DFT results

## cubic In3AlAs4 in P-43m, manganese-for-indium substitution, ordered alloy
DD-RSH-CAM results
remark: this method missed its lab check
maximum stable charge state: 0.00 e
lowest stable defect charge state: -1 e

## fluorinated (001) surface of monoclinic HfO2 with a bridging F coverage of 7.6 nm⁻², Cl atom (bonded to Cl) of intact adsorbed Cl2, surface coverage 0.95 nm⁻²
PBEsol ΔSCF on r2SCAN+rVV10 geometries results
remark: not checked against measurements; one of several forms of this termination; the surface is metastable, as it has a lower form; less sure, as electrons probably drifted into a level that the hole pulls down
Cl 2p3/2 core-level shift (CLS) from Cl bonded to Cl in the free Cl2 molecule: -2.17 eV

## bare Ru(0001) surface, band of the bend of CH bonded to two C, Pt and Ru (the 7th highest in wavenumber of 8 such; 2 modes per cell) at the reacting site after the step Pt(MeCp)Me3 → C9H15Pt* + H* (Pt(MeCp)Me3 dissociates at a C-H bond of the ring's methyl), lateral cell size 1.0 nm²
rev-vdW-DF2 results
remark: such values missed their lab check in r2SCAN+rVV10; the product may have lower forms
intensity-weighted harmonic frequency ΣI_iω_i/ΣI_i: 742 cm⁻¹

## one Pt adatom on strained Ir(111) (ε_xx = ε_yy = +1.5%)
r2SCAN+rVV10 results
remark: not checked against measurements
lowest hopping diffusion barrier: 0.271 eV

## cubic Mo3Al in Pm-3n, Pt in solid solution, chemical-potential range limited by precipitation of the pure elements or by vacancies forming spontaneously, without other compounds as competing phases
optB86b-vdW on r2SCAN geometries results
remark: the same calculation in r2SCAN missed its lab check; this route is in doubt
Q (V_Mo mechanism, equilibrium, Mo-rich, from the most stable site): 6.17 eV
Al-rich equilibrium activation enthalpy of diffusion via V_Mo, with its most stable site as the zero of energy: 5.24 eV

## α-Al2O3 in R-3c, S on O's site, charge +1, spin 1/2, about C2 symmetry, nucleus: Al with 5 O at 1.77 to 2.06 Å and 1 S at 2.13 Å, 2.13 Å from the atom with the most spin, mean of 2 alike
DD-PBE0 on HSE06 geometries results
remark: this charge is never the stable one; the isotropic part lacks core polarization
isotropic hyperfine parameter a for ²⁷Al: -15.1 MHz
b(²⁷Al) = (A_∥ − A_iso)/2: 0.25 MHz

## argutite (germanium oxide), iridium-for-germanium substitution
DFT (r2SCAN) results
remark: the spin is unsure
number of unpaired electrons per defect of charge +2: 1
number of unpaired electrons per defect of charge +1: 2
number of unpaired electrons per defect of charge 0: 1
number of unpaired electrons per defect of charge -1: 0.0
local magnetic moment on the Ir atom in charge state +2, within its PAW sphere: 0.49 Bohr magnetons
local magnetic moment on the Ir atom in charge state +1, within its PAW sphere: 1.09 Bohr magnetons

## (10-10) surface of AlN with one NH2 group bonded to each outermost aluminum and one hydrogen atom to each outermost nitrogen, band of the C-C stretch of CH3 bonded to C (mixed with the N-C stretch of CH2 bonded to C and N; rock of CH3 bonded to C; the lower in wavenumber of 2 such; 3 modes per cell) at the reacting site after the step N-H* + Hf(NEtMe)4 → N-Hf(NEtMe)3* + HNEtMe, lateral cell size 0.9 nm²
r2SCAN+rVV10 results
remark: noisy force constants; the product may have lower forms
Cartesian interatomic force constant along the bond: 17.2 eV/Å²
weight of the assigned motion in the band: 27 %

## zinc-blende GaSb in F-43m, interstitial Mn
r2SCAN+rVV10 results
remark: the guest may have taken a host atom's site; this charge state isn't settled
QTAIM charge of the Mn atom with the defect in the -1 charge state: 0.52 e

## bare Rh(111) surface, band of the symmetric Rh-F stretch of F bonded to three Rh (one mode per cell) at the reacting site before the step F* + BF2* → BF3 (earlier: BF3 dissociates at its bond to F), lateral cell size 1.0 nm²
rev-vdW-DF2 results
avg. bond length (stretching bonds): 2.234 angstrom

## Sn(NMe2)4 adsorbed on a free monolayer of h-BN, adsorbed as the whole molecule, 0.74 per square nanometre
rev-vdW-DF2//r2SCAN+rVV10 results
remark: not checked against measurements
E_ad (negative values indicate attraction to the surface): -0.61 eV

## Al8SbAs7 in F-43m, interstitial Cr, an ordered alloy
DD-RSH-CAM results
remark: a lower state may be missing; less sure for a partly filled d or f shell; a charge may not be stable; this method missed its lab check
(2+/+) defect level above the top of the valence band: 0.27 eV
(2+/+) defect level below the bottom of the conduction band: 1.51 eV